Computed values

Q: What does rev-vdW-DF2 give for the reaction HCOOH* → HCO* + OH* on Ir(111) precovered with 1.9 (Cp) per nm² (1.61 nm² cell) (remark: this method missed its lab check on clean surfaces' barriers; the layer has a lower arrangement that the search missed; the clean surface's cell may differ in width)?
A: The TS energy shift, covered minus clean surface, gas-referenced is 0.05 eV.

Task: estimate the optB88-vdW//rev-vdW-DF2 result for the reaction SiH3Cl* → SiH2Cl* + H* on Si-terminated tetragonal MoSi2(112) precovered with 1.8 C6H6 per nm² (1.65 nm² cell) (remark: the same calculation in rev-vdW-DF2 missed its lab check on clean surfaces' barriers; DFT didn't follow the whole path; the clean surface's cell may differ in width).
Answer: TS energy shift, covered minus clean surface, gas-referenced -0.11 eV

Task: estimate the RPBE//rev-vdW-DF2 result for the reaction Ru(dmpd)2* → Ru(dmpd)* + dmpd* on Ru(0001) precovered with 5.0 O per nm² (1.59 nm² cell, dmpd: 2,4-dimethylpentadienyl) (remark: the clean surface's value is doubtful; the clean surface was searched harder than the layer; DFT didn't follow the whole path; it binds differently on the clean surface).
Answer: TS energy shift, covered minus clean surface, gas-referenced 1.01 eV

Task: estimate the r2SCAN+rVV10//rev-vdW-DF2 result for SiH3CH3* → CH3* + SiH3* on the (111) face of NiSi, Ni/Si-terminated, with 6.9 Cl nm⁻² preadsorbed (slab area 1.16 × 10⁻¹⁴ cm² per cell) (remark: the same calculation in rev-vdW-DF2 missed its lab check on clean surfaces' barriers; the barrier may be too high, as the path starts above the reactants' lowest state; the saddle has no imaginary mode on a rigid slab; the layer rearranges into a higher form than its reference, and a lower one may exist; the clean surface was searched harder than the layer; it binds differently on the clean surface).
Answer: TS energy shift, covered minus clean surface, gas-referenced 0.81 eV

Q: What does rev-vdW-DF2 give for the reaction SiH* → H* + Si* on Si-terminated Mo3Si(110) precovered with 4.4 Cl per nm² (slab area 1.35 × 10⁻¹⁴ cm² per cell) (remark: this method missed its lab check on clean surfaces' barriers; the clean surface's value is doubtful)?
A: The TS energy shift, covered minus clean surface, gas-referenced is -0.02 eV.

Q: What does optB88-vdW//rev-vdW-DF2 give for the Rh(111) surface step CH3CH(CH3)OH(a) → CH3C(CH3)OH(a) + H(a) (1.9 MeCp/nm² preadsorbed) (slab area 1.57 × 10⁻¹⁴ cm² per cell) (remark: the same calculation in rev-vdW-DF2 missed its lab check on clean surfaces' barriers; it binds differently on the clean surface; the clean surface's cell may differ in width)?
A: The TS energy shift, covered minus clean surface, gas-referenced is 0.07 eV.

Task: estimate the RPBE//rev-vdW-DF2 result for the reaction Ru(dmbd)* → Ru(CH3C(CH)C(CH2)CH3)* + H* on Ru/Si-terminated CsCl-type RuSi(110) precovered with 14.4 Si per nm² (0.97 nm² cell, dmbd: 2,3-dimethylbutadiene) (remark: the barrier may be too high, as the path starts above the reactants' lowest state; the surface itself rearranges; the layer rearranges into a higher form than its reference, and a lower one may exist; the barrier may be too low, as DFT didn't follow the whole path; it binds differently on the clean surface).
Answer: TS energy shift, covered minus clean surface, gas-referenced -0.57 eV

Task: estimate the optB88-vdW//rev-vdW-DF2 result for the reaction C2H5* → C2H4* + H* on Si-terminated NiSi2(111) precovered with 15.6 Si per nm² (1.15 nm² cell) (remark: the same calculation in rev-vdW-DF2 missed its lab check on clean surfaces' barriers; the barrier may be too high, as the path starts above the reactants' lowest state; the surface itself rearranges).
Answer: TS energy shift, covered minus clean surface, gas-referenced 0.21 eV

Task: estimate the rev-vdW-DF2 result for the reaction Ti(C6H6)2* → Ti(C6H6)* + C6H6* on Si-terminated C54-TiSi2(111) precovered with 5.5 I per nm² (1.82 nm² cell) (remark: this method missed its lab check on clean surfaces' barriers; DFT didn't follow the whole path; it binds differently on the clean surface; the clean surface's value is doubtful).
Answer: TS energy shift, covered minus clean surface, gas-referenced -0.56 eV

Q: What does optB88-vdW//rev-vdW-DF2 give for cleavage of SiCl4* into SiCl3* + Cl* on a δ-Ni2Si(100) slab (cell axes b < a < c) terminated by Ni and pre-covered by 15.3 Si per nm² (slab area 1.05 × 10⁻¹⁴ cm² per cell) (remark: the same calculation in rev-vdW-DF2 missed its lab check on clean surfaces' barriers; it binds differently on the clean surface; the clean surface's value is doubtful)?
A: The TS energy shift, covered minus clean surface, gas-referenced is 0.65 eV.

Q: What does rev-vdW-DF2 give for the dissociation of adsorbed SiH2I2 into adsorbed SiH2I and adsorbed I on the Si-terminated (011) surface of IrSi (b < a < c setting) precovered with 7.6 Si per nm² (slab area 1.57 × 10⁻¹⁴ cm² per cell) (remark: this method missed its lab check on clean surfaces' barriers; DFT didn't follow the whole path; it binds differently on the clean surface; the clean surface's value is doubtful)?
A: The TS energy shift, covered minus clean surface, gas-referenced is 0.01 eV.

Q: What does optB88-vdW//rev-vdW-DF2 give for the reaction SiH2Cl2* → SiHCl2* + H* on Si-terminated CoSi2(111) precovered with 3.4 acac per nm² (1.49 nm² cell, acac: acetylacetonate) (remark: the same calculation in rev-vdW-DF2 missed its lab check on clean surfaces' barriers; the layer has a lower arrangement that the search missed; the surface itself rearranges; counts from the reactant's rearranged layer; the top may be too high, as its layer is in a higher form than the reactant's; the clean surface's cell may differ in width; the clean surface's value is doubtful)?
A: The TS energy shift, covered minus clean surface, gas-referenced is 0.32 eV.

Q: What does r2SCAN+rVV10//rev-vdW-DF2 give for the reaction Mo((CH3)3CN)2Cl2* → Mo((CH3)3CN)2Cl* + Cl* on Mo(110) precovered with 14.3 Zn per nm² (1.75 nm² cell) (remark: the same calculation in rev-vdW-DF2 missed its lab check on clean surfaces' barriers; the clean surface's value is doubtful)?
A: The TS energy shift, covered minus clean surface, gas-referenced is 4.09 eV.

Task: estimate the RPBE//rev-vdW-DF2 result for the reaction SiH3CH3* → CH3* + SiH3* on Si-terminated NbSi2(10-12) precovered with 6.5 Br per nm² (1.53 nm² cell) (remark: the surface itself rearranges; the layer rearranges into a higher form than its reference, and a lower one may exist; the clean surface was searched harder than the layer; it binds differently on the clean surface).
Answer: TS energy shift, covered minus clean surface, gas-referenced 1.39 eV

Task: estimate the rev-vdW-DF2 result for AlI3(ad) → AlI2(ad) + I(ad) on Al/Co-terminated CoAl(110) precovered with 6.6 × 10¹⁴ Cl atoms/cm² (slab area 0.91 × 10⁻¹⁴ cm² per cell) (remark: this method missed its lab check on clean surfaces' barriers; the saddle has no imaginary mode on a rigid slab; the layer rearranges into a higher form than its reference, and a lower one may exist; it binds differently on the clean surface).
Answer: TS energy shift, covered minus clean surface, gas-referenced 2.70 eV

Q: What does RPBE//rev-vdW-DF2 give for Cl loss from SiCl4* to give SiCl3* and Cl* on the Si-terminated (112) facet of tetragonal-phase WSi2 already carrying 7.2 N adatoms per nm² (slab area 1.24 × 10⁻¹⁴ cm² per cell) (remark: the barrier may be too high, as the path starts above the reactants' lowest state; the saddle has no imaginary mode on a rigid slab; the surface itself rearranges; the layer rearranges into a higher form than its reference, and a lower one may exist; the clean surface's value is doubtful)?
A: The TS energy shift, covered minus clean surface, gas-referenced is 0.97 eV.

Task: estimate the rev-vdW-DF2 result for the reaction Ni(iPr-amd)2* → Ni(CH3CH(CH3)NC(CH3)NC(CH3)CH3)(iPr-amd)* + H* on Al/Ni-terminated NiAl(110) precovered with 0.6 iPr-amd per nm² (1.64 nm² cell, iPr-amd: N,N'-diisopropylacetamidinate) (remark: this method missed its lab check on clean surfaces' barriers; the clean surface was searched harder than the layer; it binds differently on the clean surface).
Answer: TS energy shift, covered minus clean surface, gas-referenced 0.62 eV

Q: What does RPBE//rev-vdW-DF2 give for the reaction AlH(CH3)2* → Al(CH3)2* + H* on Al-terminated RuAl(100) precovered with 3.1 (Cp) per nm² (1.61 nm² cell) (remark: it binds differently on the clean surface; the clean surface's cell may differ in width)?
A: The TS energy shift, covered minus clean surface, gas-referenced is 1.30 eV.